Simulation summary

Calculations on HfS₃Se₃Zr₂ (Cm, no. 8) with rev-vdW-DF2 yield a hole mass (harmonic mean over directions) of 0.291 m_e. With DFT-r2SCAN, we obtain for Br₅CsMgRb₂ (Immm, no. 71) (remark: doubtful) a hole mass (harmonic mean over directions) of 2.233 m_e. With rev-vdW-DF2, we obtain for Bi2O2ClBr (P4mm) (remark: doubtful) a hole mass (harmonic mean over directions) of 1.521 m_e. With DFT-r2SCAN, we obtain for GaN₆ScY₄ (C2/m, no. 12) a hole mass (harmonic mean over directions) of 0.444 m_e. With r2SCAN+D3(BJ)-ATM, we obtain for Rb2VCl3F (Immm) (remark: not the ground state) a hole mass (harmonic mean over directions) of 2.552 m_e and a largest spin moment on one atom of 2.400 μB. Calculations on K₂PRb (Fm3̄m, no. 225) with DFT-HSE06 (remark: doubtful) yield a hole mass (harmonic mean over directions) of 1.118 m_e. Calculations on CsRbMn2Br6 (P-6m2) with DFT-r2SCAN (remark: not the ground state; doubtful) yield a hole mass (harmonic mean over directions) of 1.174 m_e. With DFT-PBEsol, we obtain for Cd2MgZn5Te8 (Cm) a hole mass (harmonic mean over directions) of 0.217 m_e and an energy of mixing from CdZn3Te4 and CdMg3Te4 in the Pmm2 structure of 4.593 meV/atom. Calculations on Ag₂S₃Se (Cc, no. 9) with DFT-r2SCAN yield a hole mass (harmonic mean over directions) of 1.118 m_e. With DFT-PBEsol, we obtain for MoTe₂ (molybdenum(IV) telluride) (P6̄m2, no. 187) a hole mass (harmonic mean over directions) of 0.888 m_e. With DFT (LDA), we obtain for AlGa3S6 (Cm) a hole mass (harmonic mean over directions) of 0.681 m_e. Calculations on a free-standing 2D crystal of Hf₂S₈SnTi (C2/m, no. 12) (2 layers) with DFT-r2SCAN yield a hole mass (harmonic mean over directions) of 0.353 m_e.